Calculated properties

Within rVV10, VPd3 (P6_3/mmc, No. 194) is found to have an elastic constant C13 of 117.6 GPa, an elastic constant C33 of 309.2 GPa, an elastic constant C44 of 41.62 GPa, a largest spin moment on one atom of 1.064 μB, a magnetocrystalline anisotropy (positive for an easy axis) of -0.083 meV/atom and a magnetocrystalline anisotropy per volume (positive for an easy axis) of -0.884 MJ/m³.
Within WC, BaLa2SnO6 (R-3, No. 148) is found to have an elastic constant C13 of 35.79 GPa, an elastic constant C33 of 123.0 GPa, an elastic constant C44 of 29.29 GPa, a Poisson's ratio (Hill average) of 0.307, a longitudinal speed of sound in a polycrystal of 4.805 km/s and a transverse speed of sound in a polycrystal of 2.536 km/s.
Within DFT-LDA, PbBiPO6 (P312) is found to have an elastic constant C13 of 68.62 GPa, an elastic constant C33 of 113.6 GPa, an elastic constant C44 of 44.93 GPa, a Poisson's ratio (Hill average) of 0.336, a longitudinal speed of sound in a polycrystal of 4.780 km/s and a transverse speed of sound in a polycrystal of 2.377 km/s.
Sr2MgTe3 (P-3m1) was studied in r2SCAN meta-GGA, where its elastic constant C13 equals 26.19 GPa, its elastic constant C33 equals 68.40 GPa, its elastic constant C44 equals 26.21 GPa, its Poisson's ratio (Hill average) equals 0.270, its longitudinal speed of sound in a polycrystal equals 3.758 km/s and its transverse speed of sound in a polycrystal equals 2.110 km/s.
Bi3O4I (P4/mmm, No. 123) was studied in r2SCAN meta-GGA, where its elastic constant C13 equals 34.20 GPa, its elastic constant C33 equals 75.98 GPa, its elastic constant C44 equals 25.08 GPa, its Poisson's ratio (Hill average) equals 0.276, its longitudinal speed of sound in a polycrystal equals 3.614 km/s and its transverse speed of sound in a polycrystal equals 2.009 km/s.
Within GGA-PBEsol, FeV2InN (P4/mmm, No. 123) (using the FeCo2InN cell parameters) is found to have an elastic constant C13 of 198.1 GPa, an elastic constant C33 of 467.4 GPa, an elastic constant C44 of 144.5 GPa, a largest spin moment on one atom of 1.366 μB, a Poisson's ratio (Hill average) of 0.318 and a longitudinal speed of sound in a polycrystal of 7.535 km/s.
Co3Al4 (I4/mmm) was studied in r2SCAN meta-GGA, where its elastic constant C13 equals 113.7 GPa, its elastic constant C33 equals 220.4 GPa, its elastic constant C44 equals 149.7 GPa, its largest spin moment on one atom equals 1.549 μB, its Poisson's ratio (Hill average) equals 0.234 and its longitudinal speed of sound in a polycrystal equals 7.144 km/s.
ordered ZrS0.2Se1.8 (P3m1, No. 156) was studied in r2SCAN+D3(BJ), where its elastic constant C13 equals 8.70 GPa, its elastic constant C33 equals 38.47 GPa, its elastic constant C44 equals 11.10 GPa and its Poisson's ratio (Hill average) equals 0.217.
Rb3ClBr2 (P-3m1, No. 164) was studied in r2SCAN meta-GGA, where its elastic constant C13 equals 12.00 GPa, its elastic constant C33 equals 20.38 GPa, its elastic constant C44 equals 12.05 GPa, its Poisson's ratio (Hill average) equals 0.285, its longitudinal speed of sound in a polycrystal equals 2.803 km/s and its transverse speed of sound in a polycrystal equals 1.537 km/s.
CaAuAs (P-6m2) was studied in DFT-LDA, where its elastic constant C13 equals 28.95 GPa, its elastic constant C33 equals 82.20 GPa, its elastic constant C44 equals 24.66 GPa, its Poisson's ratio (Hill average) equals 0.313, its longitudinal speed of sound in a polycrystal equals 3.809 km/s and its transverse speed of sound in a polycrystal equals 1.986 km/s.
Within rev-vdW-DF2, Sr2AsI (R-3m, No. 166) is found to have an elastic constant C13 of 17.49 GPa, an elastic constant C33 of 43.86 GPa, an elastic constant C44 of 19.04 GPa, a Poisson's ratio (Hill average) of 0.236, a longitudinal speed of sound in a polycrystal of 3.508 km/s and a transverse speed of sound in a polycrystal of 2.061 km/s.
Ni4Ag3 (I4/mmm, No. 139) was studied in r2SCAN meta-GGA, where its elastic constant C13 equals 128.0 GPa, its elastic constant C33 equals 162.5 GPa, its elastic constant C44 equals 68.77 GPa, its largest spin moment on one atom equals 0.719 μB, its Poisson's ratio (Hill average) equals 0.349 and its longitudinal speed of sound in a polycrystal equals 4.606 km/s.
Ga2Al4Sb3As3 (P3m1, No. 156) was studied in r2SCAN meta-GGA, where its elastic constant C13 equals 28.31 GPa, its elastic constant C33 equals 139.5 GPa, its elastic constant C44 equals 30.43 GPa, its Poisson's ratio (Hill average) equals 0.252, its Vickers hardness (empirical estimate) equals 5.695 GPa and its longitudinal speed of sound in a polycrystal equals 5.043 km/s.
Au4MnTe4 (I-42m, No. 121) was studied in GGA-PBEsol, where its elastic constant C13 equals 57.09 GPa, its elastic constant C33 equals 95.74 GPa, its elastic constant C44 equals 1.72 GPa, its largest spin moment on one atom equals 4.009 μB and its Poisson's ratio (Hill average) equals 0.451.
Within r2SCAN meta-GGA, B2PN (I-42d, No. 122) is found to have an elastic constant C13 of 115.0 GPa, an elastic constant C33 of 483.8 GPa, an elastic constant C44 of 264.9 GPa, a Poisson's ratio (Hill average) of 0.133, a Vickers hardness (empirical estimate) of 35.69 GPa and a longitudinal speed of sound in a polycrystal of 13.18 km/s.
Within BEEF-vdW, LaCdPS (R-3m, No. 166) is found to have an elastic constant C13 of 35.36 GPa, an elastic constant C33 of 81.69 GPa, an elastic constant C44 of 30.44 GPa, a Poisson's ratio (Hill average) of 0.301, a longitudinal speed of sound in a polycrystal of 4.187 km/s and a transverse speed of sound in a polycrystal of 2.235 km/s.